First-principles data

Within PET-MAD, anharmonic (SCPH), static frequency at 300 K, on a structure that the potential relaxed and DFT didn't, PbBiO2F (P21/m) (temperature: 300) is found to have a static frequency of the lowest optical mode at Γ at 300 K by SCPH in a learned potential of 22 cm⁻¹.